SCAN+rVV10 predicts that Y3TiGa12 in P4/mmm has a density of states within about 0.4 eV of the Fermi level of 0.397 states/eV per atom.
GGA-PBEsol gives Sc2MnNi2 in C2/m a density of states within about 0.4 eV of the Fermi level of 0.956 states/eV per atom and a largest spin moment on one atom of 2.888 μB.
DFT-LDA predicts that the neutral Ca self-interstitial (Ca_i) in Ca3Pd2In3Ge in P31m (27-site supercell) has a density of states within about 0.4 eV of the Fermi level of 0.430 states/eV per atom.
TM gives a Ta atom occupying a Nb lattice site (Ta_Nb) (site 1 of 2) in Ti3Nb2W2N7 in P3m1 (Ta doping level: 25%) a density of states within about 0.4 eV of the Fermi level of 0.365 states/eV per atom.
SCAN+rVV10 gives Co11Pb3Si2 in P4/mmm a density of states within about 0.4 eV of the Fermi level of 0.635 states/eV per atom, a spin polarisation near the Fermi level of -37.65 % and a largest spin moment on one atom of 2.049 μB.
DFT-LDA predicts that neutral O in an interstitial position (O_i) in In5P4As in C2/m (30-site supercell) has a density of states within about 0.4 eV of the Fermi level of 0.402 states/eV per atom.
HSE predicts that a neutral Si vacancy in BaNi2Si in P63/mmc (32-atom cell) has a density of states within about 0.4 eV of the Fermi level of 0.490 states/eV per atom.
HSE predicts that Mg6Pd5Sn in C2/m has a density of states within about 0.4 eV of the Fermi level of 0.299 states/eV per atom.
HSE predicts that neutral Rh on the Ga site (Rh_Ga) (12-fold site) in Rh2Ga5 in P-1 (28-site supercell) has a density of states within about 0.4 eV of the Fermi level of 0.203 states/eV per atom.
DFT-LDA gives Ta2W2S7Se in Cm a density of states within about 0.4 eV of the Fermi level of 0.306 states/eV per atom.
HSE12s gives Nb5Si3 in P63/mcm (remark: doubtful: the average over energy may be far from the value at the Fermi level itself, and can even change the other way) a density of states within about 0.4 eV of the Fermi level of 0.538 states/eV per atom.
GGA-PBEsol gives Co3RhPt2Al8 in Cm a density of states within about 0.4 eV of the Fermi level of 0.385 states/eV per atom and an energy of mixing from Co2PtAl4 and Rh2PtAl4 in the R-3m structure of 4.172 meV/atom.
r²SCAN-L gives YScZn6 in P4/mmm a density of states within about 0.4 eV of the Fermi level of 0.299 states/eV per atom.
HISS predicts that Mg3Y3PdCuAl in P3 has a density of states within about 0.4 eV of the Fermi level of 0.575 states/eV per atom.
rev-vdW-DF2 predicts that a Pb atom occupying an As lattice site (Pb_As) (site 2 of 3) in Sr2PtCu3As4 in P-4m2 (Pb doping level: 12.5%) has a density of states within about 0.4 eV of the Fermi level of 0.343 states/eV per atom.
r²SCAN+D3(BJ)-ATM predicts that a neutral vacancy on the Ge sublattice (V_Ge) (9-fold site) in Sc5Ge3 in Fmmm (32-site supercell) has a density of states within about 0.4 eV of the Fermi level of 0.994 states/eV per atom.